DFT results

Crystal, System, Functional, Remark, Result
otherwise H-covered Si(110), "reaction SiH2Cl2(g) → SiH2Cl* + Cl* (dissociative adsorption) at two top atoms that surface each other across a trough (bare Si and bare Si), 1.25 nm² cell", transition-state theory on rev-vdW-DF2//r²SCAN+rVV10, r2SCAN+rVV10 missed its lab check on barriers; a lower path may exist, "log10(rate/s⁻¹) per free site from the gas at 1 Torr, 400 °C 2.0; log10(rate/s⁻¹) per free site from the gas at 1 Torr, 600 °C 2.0; log10(rate/s⁻¹) per free site from the gas at 1 Torr, 800 °C 2.0; log10(rate/s⁻¹) per free site from the gas at 1 Torr, 1000 °C 2.0; log10 k (s⁻¹) for barrier crossing from the adsorbed state, 400 °C 10.5; log10 k (s⁻¹) for barrier crossing from the adsorbed state, 600 °C 10.7"
α-cristobalite SiO₂(101) with 4.9 ≡Si-OH per nm² (one OH per surface Si bearing it), "etch step (*NH)2(*O)SiF + CH3F(g) → (*NH)(*O)SiF2 + *NH(CH3) (CH3F breaking the Si-N back bond; NH in place of two of the site's O neighbours), 1.63 nm^2 surface supercell", transition-state theory on ωB97M-V//r²SCAN+rVV10, r2SCAN+rVV10 missed its lab check on barriers; a lower path may exist, "log10(rate/s⁻¹) per free site, from the gas at 1 Torr and 25 °C -45.2; log10(rate/s⁻¹) per free site, from the gas at 1 Torr and 250 °C -25.2; log10(rate/s⁻¹) per free site, from the gas at 1 Torr and 600 °C -14.3; log10 k (k in s⁻¹) at 25 °C, starting from the adsorbed state -42.6; log10 k (k in s⁻¹) at 250 °C, starting from the adsorbed state -19.6; log10 k (k in s⁻¹) at 600 °C, starting from the adsorbed state -7.3"